Simulation summary

Crystal & Space group & Theory & Result \\
\hline
monoclinic PuNaRbS3 & #11 & r2SCAN+rVV10 & electrons per atom (filled shells, Rb 4p) 6.0; band centre from the valence band top (filled shells, Rb 4p) -10.39 eV; electrons per atom (filled shells, Pu 6d) 2.4; electrons per atom (filled shells, Pu 5f) 5.0; band centre from the valence band top (filled shells, Pu 5f) -1.28 eV; electrons per atom (filled shells, S 3p) 4.7 \\
Sc4Cu3In & R-3m & r²SCAN & shear modulus 38.0 GPa; Young's modulus 99.7 GPa; Poisson ratio 0.31; density 5.49 g/cm³; hydrostatic bulk modulus 88.7 GPa; universal anisotropy index 0.76 \\
Ba2LaPt4Sn3 & P-4m2 & r²SCAN & mean Bader basin volume (Ba) 26.4 Å³; mean Bader basin volume (La) 22.1 Å³; mean Bader basin volume (Pt) 28.3 Å³; mean Bader basin volume (Sn) 22.8 Å³ \\
monoclinic C12H12CuN4O4 & #15 & r2SCAN+rVV10 & volume 9 Å³ per atom \\
Ti2CoIr & Fm-3m & r²SCAN & nearest neighbours (Ti–Co) 2.64 Å; nearest neighbours (Ti–Ir) 2.64 Å \\
Y4AgAu2 & R-3m & r²SCAN & states at Fermi level with spin-orbit coupling 0.83 per eV per atom \\
trigonal ordered MoSe1.5S0.5 & #156 & r²SCAN & r2SCAN gap without the coupling 0.86 eV \\
Sc6GaAs2S3 & C2/m & r²SCAN & electrons per atom (filled shells, Sc 3d) 1.9; band centre from the Fermi level (filled shells, Sc 3d) -3.01 eV; electrons per atom (filled shells, Ga 4s) 1.3; band centre from the Fermi level (filled shells, Ga 4s) -6.27 eV; electrons per atom (filled shells, Ga 4p) 2.6; band centre from the Fermi level (filled shells, Ga 4p) -1.50 eV \\
monoclinic CrCuF5 & #12 & r2SCAN+U & energy above hull 37 meV/atom; density 3.88 g/cm³ \\
tetragonal Pt4Ca2Ge3Sb & #115 & r²SCAN & interband ε2 (0.5 eV) 54; interband ε2 (0.75 eV) 35; interband ε2 (1 eV) 35; interband ε2 (1.25 eV) 29; interband ε2 (1.5 eV) 21; interband ε2 (2 eV) 12 \\
cubic PtNiHfMg & #216 & r²SCAN & interband ε2 (0.5 eV) 176; interband ε2 (0.75 eV) 81; interband ε2 (1 eV) 27; interband ε2 (1.25 eV) 12; interband ε2 (1.5 eV) 8.1; interband ε2 (2 eV) 8.5 \\
monoclinic NaNiS2O8 & #12 & r2SCAN+U & formation energy -1.5 eV per atom \\
tetragonal Ta2Eu3N6 & #139 & r²SCAN & states at Fermi level with spin-orbit coupling 0.87 per eV per atom \\
tetragonal Pd9Nb2Sc & #139 & r²SCAN & quadrupole coupling size (Nb) 33.5 MHz; highest NQR line (Nb) 5.58 MHz \\
hexagonal NdO3H3 & #176 & r²SCAN & quadrupole coupling size (H) 0.315 MHz; highest NQR line (H) 0.237 MHz \\
monoclinic Sc3MnMg2S8 & #12 & r²SCAN & site moments (Mn) 3.76 μB \\